Simulation summary

Within r2SCAN-D4//ωB97X-D3(BJ), dissociative electron capture by CrO2(OH) in the gas phase giving CrO2 + OH⁻ (remark: not checked against measurements; the double hybrid and the other functionals disagree) is found to have a thermochemical threshold energy at 0 K of 2.77 eV.
A Ga atom (bonded to 4 O; 3.06 Å from the defect) at interstitial H (charge +1; as a hydroxyl; nearest metals Ga at 2.4 Å, Zn at 2.6 Å, Ga at 2.6 Å, Ga at 3.1 Å and Zn at 3.1 Å) in glassy InGaZnO4 was studied in LAK on r2SCAN geometries (remark: such values missed their lab check; a learned potential made the glass), where its quadrupole coupling C_Q of ⁷¹Ga equals 16.7 MHz.
Within rev-vdW-DF2, the splitting of adsorbed CH2N into adsorbed HCN and one hydrogen adatom on the nitrogen-terminated (10-11) plane of epsilon-phase TaN is found to have a C-H distance in the transition state (breaking bond) of 1.76 Å, a magnitude of the transition state's imaginary frequency (rigid slab) of 712 cm-1, a net Bader charge on the adsorbate in the transition state of -1.54 e and a zero-point correction to the forward barrier of -0.15 eV.
C on B's site beside P on N's site in free-standing monolayer h-BN was studied in r2SCAN+rVV10 (remark: depends on the cell's size; not checked against measurements), where its binding energy (positive if they attract) (between neutral defects) equals 1.07 eV.
Interstitial Ta in β-Si3N4 (space group P63/m) (in its lowest form at each charge) was studied in hybrid DFT (HSE06) (remark: not checked against measurements), where its transition level above valence band (+1/0) equals 3.73 eV, its pressure coefficient of the transition level's height above the valence band (+1/0) equals 1 meV/GPa and its pressure coefficient of the transition level's depth below the conduction band (+1/0) equals 13 meV/GPa.
An O atom (bonded to 2 Ga and 1 Zn; 3.26 Å from the defect) at interstitial H (charge -1; as H on metal; nearest metals Zn at 1.7 Å, In at 1.8 Å, Ga at 2.8 Å, In at 3.2 Å and Zn at 3.2 Å) in amorphous mixed oxide of indium, gallium and zinc in the atomic proportions 1:3:2 was studied in LAK on r2SCAN geometries (remark: such values missed their lab check; a learned potential made the glass; the structure isn't a minimum in HSE06; usually not the lowest form at this charge), where its quadrupole coupling C_Q of ¹⁷O equals 4.17 MHz.
Within PBE0-D3(BJ)//ωB97X-D3(BJ), CHFI⁺ formation from gas-phase CHFBrI (e⁻ + CHFBrI → CHFI⁺ + Br + 2e⁻) is found to have a thermochemical threshold energy at 0 K of 10.87 eV.
A substitutional Zn impurity at the Cu site in Al2Cu (space group No. 140) was studied in DFT (r2SCAN) (remark: not checked against measurements), where its formation energy relative to that of Zn's most stable site (extreme Cu-rich limit, where a native defect costs no energy) equals 0.75 eV, its formation energy relative to that of Zn's most stable site (extreme Al-rich limit, where a native defect costs no energy) equals 0.00 eV and its formation energy relative to that of Zn's most stable site (chemical potentials midway between their two extremes) equals 0.08 eV.